## the gas-phase dissociative ionization e⁻ + SnMe(NMe2)3 → Sn(NMe2)3⁺ + CH3 + 2 e⁻
PBE0-D3(BJ)//ωB97X-D3(BJ) results
remark: not checked against measurements
thermochemical threshold energy at 0 K: 8.86 eV

## gas-phase dissociative ionization e⁻ + SiCpH3 → SiH3 + Cp⁺ + 2 e⁻
B2GP-PLYP-D3(BJ)//ωB97X-D3(BJ) results
remark: not checked against measurements
thermochemical threshold energy at 0 K: 11.18 eV

## gas-phase ion-pair dissociation e⁻ + LaFCl$_{2}$ → LaCl$_{2}$⁺ + F⁻ + e⁻
CCSD(T)//ωB97X-D3(BJ) results
remark: not checked against measurements
thermochemical threshold energy at 0 K: 9.40 eV

## gas-phase negative ion formation via e⁻ + CFClBr → CFBr⁻ + Cl
CCSD(T)//ωB97X-D3(BJ) results
remark: not checked against measurements
thermochemical threshold energy at 0 K: 1.22 eV

## the gas-phase dissociative electron attachment e⁻ + VO2Br → VOBr⁻ + O
ωB97M-V//ωB97X-D3(BJ) results
remark: not checked against measurements; unsure, as CCSD(T) disagrees
thermochemical threshold energy at 0 K: 3.16 eV

## gas-phase dissociative ionization e⁻ + dmbd → CH3C(CH2)CCH2⁺ + CH3 + 2 e⁻, parent molecule: 2,3-dimethyl-1,3-butadiene
r2SCAN-D4//ωB97X-D3(BJ) results
thermochemical threshold energy at 0 K: 10.84 eV

## gas-phase negative ion formation via e⁻ + ReOCl → ReCl⁻ + O
CCSD(T)//ωB97X-D3(BJ) results
remark: not checked against measurements; some of this molecule's thresholds have a large triples correction; includes a large, rough spin-orbit shift
thermochemical threshold energy at 0 K: 4.90 eV

## the gas-phase dissociative electron attachment e⁻ + SiFCl2I → SiFCl2 + I⁻
B2GP-PLYP-D3(BJ)//ωB97X-D3(BJ) results
remark: not checked against measurements
thermochemical threshold energy at 0 K: 0.26 eV

## gas-phase dissociative electron attachment e⁻ + La(SMe)3 → La(SMe)2⁻ (rearranged) + SMe
PBE0-D3(BJ)//ωB97X-D3(BJ) results
remark: not checked against measurements
thermochemical threshold energy at 0 K: 2.96 eV

## the gas-phase dissociative ionization e⁻ + SnMe3Br → SnMe2Br⁺ + CH3 + 2 e⁻
r2SCAN-D4//ωB97X-D3(BJ) results
remark: not checked against measurements
thermochemical threshold energy at 0 K: 9.60 eV

## gas-phase NH$_{2}$⁺ formation via e⁻ + CuF(NH$_{2}$) → CuF + NH$_{2}$⁺ + 2e⁻
CCSD(T)//ωB97X-D3(BJ) results
remark: not checked against measurements
thermochemical threshold energy at 0 K: 13.69 eV

## the gas-phase dissociative electron attachment e⁻ + SiHFClI → SiHFI + Cl⁻
CCSD(T)//ωB97X-D3(BJ) results
remark: not checked against measurements
thermochemical threshold energy at 0 K: 1.22 eV

## gas-phase DEA pathway from CH$_{2}$ClCH$_{2}$Cl to Cl plus a CH$_{2}$ClCH$_{2}$⁻ ion consisting of weakly bound subunits, parent molecule: 1,2-dichloroethane
PBE0-D3(BJ)//ωB97X-D3(BJ) results
remark: not checked against measurements
thermochemical threshold energy at 0 K: 0.81 eV

## gas-phase negative ion formation via e⁻ + TaF$_{2}$(NH$_{2}$) → TaF(NH$_{2}$)⁻ + F
ωB97M-V//ωB97X-D3(BJ) results
remark: not checked against measurements; a ground state's spin is unsure
thermochemical threshold energy at 0 K: 5.82 eV

## gas-phase dissociative attachment (e + Rh(SiH$_{3}$)(CO)$_{3}$ → SiH$_{3}$⁻ + Rh(CO)$_{3}$)
ωB97M-V//ωB97X-D3(BJ) results
remark: not checked against measurements
thermochemical threshold energy at 0 K: 1.47 eV

## neutral loss of NH$_{3}$ on electron ionization of gaseous Ni(CO)$_{3}$(NH$_{3}$) (products: Ni(CO)$_{3}$⁺ + NH$_{3}$ + 2 e⁻)
ωB97M-V//ωB97X-D3(BJ) results
remark: not checked against measurements; far from the other functionals; the double hybrid and the other functionals disagree
thermochemical threshold energy at 0 K: 8.11 eV